Simulation summary

Calculations on In2GeSiO7 (Cm, #8) with PBE+D3(BJ) yield a calculated minimum direct band gap of 2.633 eV. Calculations on ordered Si2.5Ge0.5N4 (Pm, #6) (+3% (001) biaxial strain) with GFN1-xTB (tight binding) yield a calculated minimum direct band gap of 3.732 eV.